Relaxed structures from a DFT study of Al on Zr's site near the interface of amorphous ZrO2 on amorphous Al2O3

They can include metastable forms and reference structures, such as a clean host or a free molecule. Learned potentials proposed many of the starting structures, and made any amorphous part.

A periodic cell (Al53O158Zr39, charge +1), relaxed in HSE06:
250
Lattice="11 0 0 0 11 0 0 0 23.5601" pbc="T T T"
O 0.733 4.518 0.134
Zr 0.026 6.547 0.191
Zr 1.119 9.485 0.342
Zr 4.623 2.22 0.421
O 2.31 0.147 0.52
O 9.62 3.066 0.524
O 3.864 5.366 0.497
O 7.004 7.197 0.508
Zr 8.111 1.788 0.789
O 9.902 8.167 1.015
Zr 7.951 8.868 1.018
Zr 4.428 9.992 1.049
O 1.369 7.64 1.45
O 4.327 7.719 1.45
O 8.519 10.918 1.378
O 7.433 4.941 1.563
O 0.88 1.939 1.656
O 6.242 9.775 1.754
Zr 5.383 5.724 1.936
O 4.306 1.021 1.991
O 5 3.616 2.028
O 10.205 5.741 2.076
Zr 0.027 3.792 2.171
O 0.582 9.954 2.268
O 6.934 1.593 2.548
O 3.175 9.797 2.643
Zr 2.042 0.592 2.769
Zr 10.643 8.174 2.947
O 8.489 8.952 3.079
O 1.609 4.266 3.169
Zr 2.968 7.843 3.237
Zr 8.355 5.335 3.322
O 3.917 6.053 3.373
O 6.704 6.651 3.378
Zr 7.439 10.764 3.375
Zr 5.18 2.321 3.58
O 9.554 3.587 3.602
O 1.196 7.077 3.951
O 3.268 1.624 4.107
O 7.052 3.963 4.228
O 9.025 0.7 4.27
O 9.444 6.948 4.334
O 1.026 0.707 4.508
O 6.15 9.589 4.465
O 4.519 3.858 4.72
Zr 2.766 4.831 4.655
O 10.974 9.033 4.848
Zr 7.518 7.941 4.874
Zr 8.396 2.535 5.035
O 6.502 1.522 5.131
O 3.495 8.346 5.078
Zr 10.412 10.818 5.542
O 8.575 9.515 5.717
O 1.882 3.316 5.808
O 7.533 6.034 5.821
Zr 0.159 7.138 5.788
Zr 2.422 1.344 6.023
Zr 5.903 4.725 6.038
O 4.264 0.34 6.095
O 1.726 5.849 6.125
Zr 4.82 9.374 6.15
O 10.092 1.981 6.304
O 4.244 5.887 6.468
O 10.253 5.449 6.566
O 6.497 8.297 6.63
O 7.797 3.515 6.708
O 1.308 10.889 6.821
Zr 5.843 1.349 7.22
O 4.87 3.208 7.169
Zr 0.751 4.13 7.303
O 1.074 8.037 7.385
O 7.849 0.779 7.548
Zr 8.452 5.362 7.622
Zr 7.882 9.543 7.637
O 9.953 10.437 7.56
Zr 2.962 6.87 7.684
O 3.788 8.718 7.94
O 5.873 10.354 7.923
O 8.885 7.565 7.969
O 6.412 5.17 8.075
Zr 9.547 1.605 8.216
O 1.481 2.443 8.204
O 3.82 0.856 8.299
Zr 0.752 9.812 8.436
O 9.981 3.722 8.495
O 1.641 5.44 8.555
O 6.111 2.252 9.056
Zr 5.052 4.051 9.058
O 4.149 6.042 9.425
Zr 4.299 10.169 9.535
O 10.784 0.651 9.585
O 3.608 1.258 9.659
O 8.638 5.604 9.653
O 8.417 9.546 9.67
O 2.176 10.142 9.791
Al 2.131 2.364 9.854
Zr 9.395 7.553 9.973
O 8.692 2.239 10.134
O 3.231 3.772 10.076
O 5.773 8.603 10.126
O 0.048 8.678 10.065
O 2.354 7.439 10.255
Zr 2.099 5.451 10.546
O 0.825 3.767 10.603
Zr 9.688 4.14 10.605
O 5.827 0.136 10.713
Zr 6.785 1.919 10.888
O 5.926 3.874 10.949
Zr 4.505 7.28 11.025
O 10.672 6.072 11.095
Zr 7.15 9.632 11.211
Zr 10.126 0.744 11.444
O 1.792 1.623 11.529
Zr 1.63 8.987 11.485
O 3.725 9.123 11.493
O 8.394 7.917 11.648
O 8.136 0.463 11.938
O 6.202 6.518 12.137
O 10.35 2.568 12.193
O 8.346 4.388 12.168
Al 6.608 4.789 12.248
O 3.307 5.992 12.196
Al 0.995 3.182 12.309
O 0 10.18 12.305
O 6.543 2.192 12.929
Al 10.8 6.294 12.869
O 1.161 7.457 12.981
Al 2.618 1.211 13.056
Al 7.514 7.359 13.135
O 0.725 4.778 13.162
O 6.903 9.126 13.188
O 2.081 10.495 13.445
O 4.231 0.694 13.602
Al 8.101 1.366 13.628
O 2.222 2.895 13.592
O 9.124 6.324 13.674
Al 2.751 6.638 13.796
O 9.748 0.683 13.931
O 6.657 4.661 14.024
Al 0.282 10.659 14.099
Al 8.444 4.586 14.161
O 3.54 8.223 14.171
Al 5.578 1.595 14.274
Al 3.603 10.039 14.399
O 8.699 2.85 14.46
O 4.391 5.888 14.645
O 6.941 0.502 14.717
Al 1.513 4.118 14.846
O 6.772 7.332 14.901
Al 6.834 9.729 14.852
O 0.86 1.21 15.035
Al 10.236 2.133 15.103
O 1.945 5.854 15.238
Al 4.899 7.55 15.188
Al 5.418 4.638 15.275
O 5.164 9.531 15.43
O 10.819 9.636 15.435
O 5.199 2.826 15.508
O 10.826 3.865 15.476
O 8.217 9.205 15.816
O 3.146 10.93 15.889
O 8.43 5.225 15.967
Al 8.197 7.33 16.078
Al 2.171 1.384 16.224
O 2.356 3.217 16.176
O 9.963 7.096 16.391
O 9.668 1.238 16.521
Al 10.229 5.204 16.625
Al 9.319 10.434 16.554
Al 0.038 8.455 16.726
O 4.321 7.362 16.844
O 5.842 4.882 17.034
Al 2.241 6.262 16.988
Al 4.351 10.354 17.165
Al 5.497 2.431 17.295
O 1.62 7.93 17.349
O 5.309 0.76 17.52
O 7.245 2.867 17.505
Al 7.628 4.677 17.504
O 0.694 5.532 17.556
Al 8.509 1.681 17.742
O 7.351 7.155 17.654
O 8.008 0.006 17.776
O 10.327 9.703 17.835
O 2.425 1.558 17.927
Al 2.507 3.402 17.972
Al 5.612 7.634 17.985
O 9.559 4.378 18.107
O 3.16 5.193 18.067
O 5.523 9.357 18.163
O 2.954 10.094 18.351
O 4.369 3.174 18.536
Al 4.867 4.981 18.599
Al 2.131 8.677 18.877
Al 6.854 10.278 18.851
O 1.135 3.568 19.141
Al 0.118 5.071 19.242
O 7.6 5.13 19.249
O 9.121 2.053 19.317
O 5.299 6.578 19.326
Al 2.646 0.523 19.427
Al 8.021 6.976 19.426
Al 10.671 10.383 19.438
O 7.649 8.872 19.632
O 0.827 0.643 19.746
O 9.751 6.854 19.655
Al 8.787 3.833 19.77
O 0.673 8.992 19.845
O 1.102 6.229 20.241
O 3.026 7.927 20.175
O 6.67 0.426 20.263
O 2.714 2.019 20.448
Al 0.956 2.323 20.385
O 5.3 4.423 20.408
Al 3.935 3.23 20.582
Al 0.003 7.564 20.626
O 9.421 10.778 20.583
Al 8.236 1.269 20.698
O 10.224 4.221 20.744
O 3.704 10.648 20.738
O 7.787 3.017 21.014
Al 2.68 6.319 21.032
Al 5.758 6.061 21.097
O 7.266 6.996 21.126
Al 7.221 8.732 21.333
Al 5.239 0.294 21.427
O 2.956 4.544 21.364
Al 3.945 8.913 21.354
O 5.017 2.226 21.597
O 5.635 9.385 21.642
Al 6.348 3.443 21.821
O 4.373 6.943 21.88
O 0.434 2.412 22.102
O 0.088 8.067 22.334
Al 9.471 10.623 22.338
O 8.426 1.021 22.478
O 6.425 5.06 22.501
Al 10.331 3.852 22.564
O 8.33 9.295 22.579
O 2.026 6.401 22.759
O 9.403 5.495 22.948
Al 2.506 4.554 23.134
O 3.157 8.892 23.055
O 0.021 10.936 23.061
O 5.06 0.336 23.215
O 2.764 2.782 23.447
Al 1.263 1.542 23.481
O 6.546 2.698 23.491
Al 7.726 5.689 23.499
Al 3.537 7.087 23.515

A periodic cell (Al53O158Zr39, net moment 1 μB), relaxed in HSE06:
250
Lattice="11 0 0 0 11 0 0 0 23.5601" pbc="T T T"
Al 3.274 7.12 0.091
O 0.694 4.493 0.156
Zr 0.011 6.54 0.166
Zr 4.608 2.217 0.422
Zr 1.09 9.448 0.402
O 9.59 3.062 0.533
O 7.109 7.245 0.509
O 2.277 0.133 0.591
O 3.722 5.393 0.555
Zr 8.105 1.763 0.829
Zr 8.033 8.902 1.044
O 10.084 8.262 1.052
Zr 4.471 9.96 1.061
O 1.643 7.534 1.281
O 4.359 7.741 1.438
O 8.575 10.921 1.426
O 7.396 4.976 1.613
O 0.846 1.937 1.683
O 6.304 9.793 1.744
Zr 5.305 5.751 1.912
O 4.324 1.042 1.994
O 4.977 3.634 2.007
O 10.219 5.841 2.108
Zr 10.985 3.799 2.168
O 0.741 9.78 2.395
O 6.937 1.572 2.601
O 3.303 9.836 2.701
Zr 2.077 0.576 2.765
Zr 10.619 8.021 3.061
O 8.483 8.897 3.093
O 1.558 4.283 3.15
Zr 2.942 7.899 3.254
Zr 8.259 5.315 3.412
O 3.879 6.103 3.373
O 6.606 6.658 3.404
Zr 7.43 10.736 3.455
Zr 5.165 2.361 3.587
O 9.472 3.595 3.576
O 1.22 7.054 3.941
O 3.268 1.604 4.105
O 9.062 0.735 4.186
O 6.942 3.895 4.237
O 9.383 6.917 4.383
O 6.05 9.531 4.442
O 0.993 0.696 4.473
Zr 2.654 4.944 4.638
O 4.408 3.905 4.686
Zr 7.464 7.922 4.855
Zr 8.355 2.487 5.018
O 10.865 8.931 4.966
O 3.43 8.361 5.14
O 6.468 1.451 5.16
Zr 10.385 10.809 5.505
O 8.416 9.691 5.57
O 1.845 3.355 5.742
O 7.554 5.94 5.682
Zr 2.328 1.353 5.976
Zr 5.81 4.778 5.98
Zr 10.956 7.133 6.067
Zr 4.779 9.393 6.143
O 4.143 0.347 6.181
O 1.655 5.906 6.193
O 10.056 1.898 6.285
O 10.287 5.165 6.377
O 4.2 5.94 6.448
O 6.527 8.279 6.634
O 7.877 3.438 6.729
O 1.249 10.861 6.79
O 4.92 3.281 7.154
Zr 5.722 1.37 7.309
Zr 0.823 4.099 7.325
Zr 8.54 5.264 7.495
O 1.128 8.08 7.455
Zr 7.813 9.689 7.532
O 9.867 10.421 7.5
O 7.757 0.798 7.597
O 9.38 7.345 7.612
Zr 2.916 6.917 7.689
O 6.477 5.286 7.929
O 5.827 10.342 7.881
O 3.813 8.724 7.981
O 1.675 2.299 8.056
Zr 9.482 1.638 8.208
O 10.112 3.683 8.512
Zr 0.683 9.871 8.452
O 1.65 5.449 8.58
O 3.993 0.968 8.68
Zr 5.242 4.187 9.039
O 6.161 2.351 9.066
Al 2.791 2.021 9.414
O 10.676 0.6 9.538
O 8.626 5.596 9.515
O 4.23 6.051 9.491
O 8.333 9.302 9.478
Zr 4.279 10.142 9.556
O 3.372 3.655 9.742
O 2.148 10.204 9.76
Zr 9.413 7.479 9.911
O 0.041 8.649 10.038
O 8.634 2.324 10.064
O 5.751 8.611 10.187
O 2.365 7.355 10.33
Zr 2.312 5.284 10.499
Zr 9.703 4.181 10.637
O 5.862 0.151 10.662
O 0.857 3.916 10.758
Zr 6.806 1.938 10.899
O 5.922 3.915 10.983
O 3.119 1.369 11.113
Zr 4.484 7.319 11.106
O 10.484 6.135 11.166
Zr 7.207 9.633 11.163
Zr 10.239 0.764 11.476
Zr 1.584 8.942 11.503
O 3.676 9.155 11.473
O 8.384 7.909 11.578
O 8.173 0.464 11.884
O 1.159 1.424 11.925
O 10.133 2.71 12.117
O 8.312 4.507 12.183
O 3.321 5.9 12.231
O 6.178 6.555 12.185
Al 6.578 4.83 12.291
O 10.941 10.063 12.322
Al 0.848 3.193 12.383
Al 2.691 1.221 12.883
O 6.582 2.198 12.936
Al 10.768 6.31 12.914
O 1.179 7.424 13.001
Al 7.543 7.385 13.116
O 6.947 9.149 13.147
O 0.551 4.757 13.308
O 2.109 10.47 13.422
O 2.247 2.951 13.509
Al 8.157 1.396 13.597
O 4.251 0.691 13.663
O 9.089 6.405 13.726
Al 2.774 6.61 13.814
O 9.829 0.752 13.868
Al 8.44 4.607 14.15
O 6.651 4.661 14.058
O 3.587 8.208 14.128
Al 0.344 10.68 14.077
Al 5.619 1.58 14.284
Al 3.611 10.051 14.387
O 8.732 2.878 14.472
O 7.008 0.497 14.695
O 4.403 5.886 14.673
Al 6.86 9.72 14.83
Al 1.525 4.091 14.855
O 6.779 7.367 14.895
O 0.872 1.215 15.088
Al 10.26 2.134 15.146
Al 4.923 7.557 15.187
Al 5.411 4.624 15.299
O 1.966 5.834 15.252
O 5.19 9.534 15.42
O 10.831 9.655 15.42
O 5.23 2.814 15.518
O 10.873 3.81 15.593
O 8.236 9.198 15.811
O 3.138 10.876 15.908
O 8.45 5.226 15.977
Al 8.218 7.318 16.065
Al 2.216 1.367 16.216
O 2.427 3.204 16.165
O 9.989 7.092 16.396
O 9.627 1.213 16.513
Al 10.252 5.194 16.643
Al 9.327 10.416 16.556
Al 0.063 8.462 16.702
O 4.334 7.376 16.846
Al 2.259 6.251 16.996
O 5.85 4.877 17.052
Al 4.366 10.334 17.161
Al 5.503 2.425 17.302
O 1.635 7.924 17.342
O 5.305 0.757 17.505
O 7.25 2.858 17.506
Al 7.639 4.668 17.503
O 0.719 5.519 17.567
O 7.361 7.153 17.657
Al 8.489 1.652 17.754
O 10.347 9.697 17.83
O 8.018 10.972 17.814
O 2.459 1.551 17.93
Al 2.53 3.391 17.968
Al 5.622 7.63 17.994
O 9.578 4.385 18.134
O 3.187 5.182 18.075
O 5.542 9.354 18.174
O 2.972 10.078 18.361
O 4.397 3.17 18.574
Al 4.896 4.98 18.629
Al 2.141 8.663 18.878
Al 6.873 10.244 18.894
O 1.156 3.543 19.148
Al 0.135 5.039 19.237
O 7.59 5.109 19.246
O 9.086 2.059 19.327
Al 2.668 0.504 19.43
O 5.31 6.584 19.351
Al 10.684 10.375 19.434
Al 7.993 6.952 19.452
O 0.844 0.633 19.744
O 9.72 6.852 19.68
O 7.635 8.839 19.688
Al 8.788 3.836 19.785
O 0.678 8.981 19.843
O 1.109 6.227 20.19
O 3.034 7.911 20.171
O 6.673 0.411 20.29
Al 0.985 2.303 20.4
O 2.738 1.991 20.463
O 5.315 4.432 20.453
Al 3.956 3.212 20.582
Al 0.001 7.546 20.608
O 9.435 10.792 20.579
Al 8.23 1.275 20.724
O 3.718 10.616 20.749
O 10.233 4.218 20.754
Al 2.677 6.3 21.02
O 7.807 3.037 21.067
Al 5.698 6.074 21.177
O 7.242 6.953 21.169
Al 5.237 0.267 21.446
O 2.957 4.514 21.356
Al 7.22 8.689 21.395
Al 3.935 8.867 21.396
O 5.035 2.22 21.61
O 5.634 9.354 21.698
Al 6.351 3.451 21.862
O 4.297 6.939 21.941
O 0.424 2.393 22.109
O 0.048 8.044 22.316
Al 9.495 10.625 22.327
O 8.428 1.004 22.5
Al 10.309 3.83 22.567
O 6.36 5.062 22.597
O 8.371 9.289 22.588
O 1.928 6.333 22.676
O 9.384 5.475 22.968
Al 2.462 4.531 23.122
O 3.093 8.912 23.063
O 0.025 10.933 23.093
O 5.04 0.328 23.225
Al 1.234 1.52 23.511
O 6.548 2.677 23.521
O 2.738 2.761 23.45
Al 7.715 5.687 23.541

A periodic cell (Al53O158Zr39, net moment 1 μB), relaxed in HSE06:
250
Lattice="11 0 0 0 11 0 0 0 23.5601" pbc="T T T"
Al 7.714 5.677 0.005
O 0.69 4.484 0.142
Al 3.265 7.115 0.071
Zr 0.013 6.531 0.156
Zr 4.602 2.264 0.444
Zr 1.086 9.437 0.399
O 9.593 3.049 0.529
O 3.716 5.391 0.541
O 2.278 0.12 0.593
O 7.098 7.229 0.554
Zr 8.09 1.766 0.824
Zr 4.454 9.962 1.012
O 10.088 8.255 1.072
Zr 8.035 8.893 1.056
O 1.647 7.521 1.256
O 4.354 7.753 1.408
O 8.547 10.924 1.44
O 7.404 4.969 1.64
O 0.855 1.921 1.687
O 6.281 9.79 1.735
Zr 5.304 5.781 1.905
O 4.259 1.123 2.019
O 4.984 3.679 2.022
O 10.256 5.832 2.111
Zr 10.964 3.783 2.154
O 0.803 9.73 2.42
O 6.896 1.585 2.593
O 3.35 9.864 2.675
Zr 2.093 0.564 2.779
O 1.558 4.246 3.119
Zr 10.643 7.954 3.07
O 8.453 8.896 3.105
Zr 2.945 7.938 3.232
O 3.87 6.145 3.366
O 6.575 6.633 3.44
Zr 7.359 10.739 3.418
Zr 8.226 5.281 3.46
Zr 5.147 2.418 3.619
O 9.452 3.564 3.58
O 1.27 6.973 3.916
O 8.986 0.672 4.245
O 3.322 1.506 4.228
O 6.917 3.866 4.293
O 9.379 6.896 4.377
O 0.95 0.713 4.45
O 6.074 9.55 4.512
Zr 2.562 5.027 4.597
O 4.335 3.975 4.675
Zr 7.477 7.915 4.866
Zr 8.362 2.456 5.046
O 10.916 8.884 4.953
O 3.431 8.453 5.092
O 6.425 1.45 5.169
Zr 10.374 10.754 5.519
O 8.49 9.554 5.643
O 1.784 3.405 5.711
O 7.57 5.897 5.679
Zr 2.191 1.411 5.99
Zr 5.715 4.896 5.976
Zr 10.919 7.135 6.132
O 4.058 0.399 6.289
O 10.11 1.861 6.265
O 1.641 5.939 6.255
Zr 4.794 9.279 6.255
O 10.281 5.149 6.36
O 4.19 6.075 6.508
O 6.515 8.211 6.661
O 7.983 3.32 6.819
O 1.212 10.847 6.788
O 4.95 3.332 7.114
Zr 5.778 1.415 7.279
Zr 0.825 4.126 7.345
Zr 8.545 5.21 7.511
O 1.099 8.101 7.507
O 9.848 10.419 7.512
O 7.766 0.792 7.587
O 9.404 7.293 7.636
Zr 7.806 9.683 7.553
Zr 2.852 6.957 7.819
O 5.843 10.365 7.809
O 6.49 5.27 7.906
O 1.685 2.309 8.043
O 3.798 8.745 8.039
Zr 9.466 1.684 8.185
O 3.944 0.919 8.418
O 10.135 3.707 8.515
Zr 0.646 9.9 8.492
O 1.624 5.44 8.64
Zr 5.235 4.199 9.036
O 6.06 2.324 9.075
Al 2.837 1.972 9.4
O 10.637 0.632 9.533
O 8.604 5.578 9.522
O 4.242 6.031 9.506
O 8.325 9.258 9.47
O 3.368 3.625 9.742
Zr 4.245 10.254 9.735
O 2.103 10.19 9.792
Zr 9.41 7.446 9.923
O 8.563 2.404 10.002
O 0.018 8.646 10.055
O 5.718 8.669 10.218
O 2.374 7.331 10.29
Zr 2.315 5.237 10.543
O 5.941 0.151 10.61
Zr 9.698 4.169 10.655
O 0.853 3.885 10.771
O 3.421 1.138 10.891
Zr 6.8 1.964 10.898
O 5.935 3.946 10.966
Zr 4.485 7.322 11.097
O 10.487 6.123 11.173
Zr 7.24 9.64 11.174
Zr 10.277 0.741 11.502
Zr 1.551 8.919 11.53
O 3.646 9.145 11.5
O 8.385 7.896 11.582
O 8.181 0.485 11.871
O 1.114 1.379 11.985
O 10.085 2.704 12.091
O 8.312 4.531 12.198
O 3.333 5.915 12.232
O 6.174 6.569 12.187
Al 6.579 4.844 12.294
O 10.922 10.017 12.348
Al 0.831 3.13 12.387
Al 2.783 1.159 12.602
O 6.591 2.22 12.927
Al 10.768 6.283 12.924
O 1.186 7.393 12.998
Al 7.548 7.387 13.124
O 6.963 9.155 13.148
O 0.535 4.719 13.302
O 2.31 2.956 13.414
O 2.127 10.435 13.36
O 4.282 0.658 13.577
Al 8.173 1.414 13.586
O 9.098 6.41 13.737
Al 2.796 6.61 13.82
O 9.835 0.755 13.872
O 6.65 4.664 14.061
O 3.603 8.208 14.126
Al 0.383 10.71 14.066
Al 5.612 1.573 14.25
Al 8.441 4.612 14.153
Al 3.624 10.061 14.341
O 8.745 2.888 14.476
O 7.012 0.51 14.677
O 4.413 5.886 14.672
Al 1.554 4.074 14.809
Al 6.875 9.736 14.827
O 6.792 7.366 14.894
O 0.881 1.233 15.083
Al 10.273 2.139 15.151
O 1.972 5.826 15.235
Al 4.938 7.56 15.183
Al 5.408 4.611 15.297
O 5.207 9.535 15.415
O 10.861 9.677 15.415
O 5.237 2.793 15.513
O 10.902 3.806 15.596
O 8.253 9.207 15.803
O 3.179 10.902 15.865
O 8.466 5.226 15.98
O 2.465 3.216 16.13
Al 8.234 7.324 16.062
Al 2.249 1.386 16.169
O 10.005 7.097 16.389
O 9.641 1.22 16.518
Al 9.348 10.424 16.547
Al 10.273 5.192 16.634
Al 0.078 8.47 16.686
O 4.338 7.369 16.838
O 5.859 4.875 17.045
Al 2.276 6.251 16.978
Al 4.378 10.335 17.133
Al 5.519 2.414 17.298
O 1.646 7.923 17.328
O 5.332 0.743 17.537
O 7.262 2.862 17.506
Al 7.649 4.674 17.5
O 0.738 5.519 17.559
O 7.368 7.159 17.653
Al 8.501 1.656 17.754
O 10.357 9.694 17.825
O 8.029 10.976 17.813
O 2.48 1.558 17.893
Al 2.543 3.394 17.941
Al 5.626 7.63 17.985
O 9.6 4.396 18.141
O 3.2 5.18 18.063
O 5.535 9.35 18.16
O 2.974 10.083 18.33
O 4.413 3.17 18.569
Al 4.908 4.98 18.62
Al 2.147 8.668 18.861
Al 6.849 10.272 18.874
O 1.175 3.536 19.136
Al 0.158 5.026 19.222
O 7.601 5.117 19.244
O 9.089 2.067 19.332
O 5.318 6.584 19.344
Al 2.679 0.511 19.395
Al 10.691 10.377 19.426
Al 7.984 6.973 19.453
O 0.854 0.637 19.719
O 9.703 6.895 19.695
O 7.601 8.862 19.686
Al 8.799 3.848 19.786
O 0.694 8.99 19.842
O 1.106 6.235 20.175
O 3.043 7.913 20.152
O 6.673 0.42 20.296
O 2.751 1.986 20.446
Al 0.999 2.298 20.391
O 5.327 4.437 20.452
Al 3.966 3.213 20.564
Al 0.004 7.558 20.604
O 9.447 10.796 20.581
Al 8.233 1.28 20.725
O 3.732 10.618 20.728
O 10.25 4.225 20.751
Al 2.678 6.301 20.998
O 7.826 3.049 21.082
Al 5.7 6.081 21.175
O 7.231 6.973 21.173
O 2.96 4.514 21.337
Al 7.207 8.711 21.393
Al 3.935 8.874 21.38
Al 5.232 0.292 21.452
O 5.042 2.232 21.602
O 5.624 9.371 21.745
Al 6.355 3.463 21.856
O 4.293 6.943 21.931
O 0.426 2.379 22.1
O 0.049 8.05 22.32
Al 9.492 10.62 22.327
O 8.419 0.997 22.504
Al 10.31 3.821 22.556
O 6.361 5.072 22.603
O 8.367 9.284 22.598
O 1.921 6.325 22.654
O 9.377 5.467 22.977
O 3.076 8.913 23.041
Al 2.457 4.531 23.102
O 0.013 10.928 23.114
O 5.032 0.373 23.238
O 2.732 2.763 23.439
Al 1.237 1.513 23.513
O 6.548 2.696 23.522
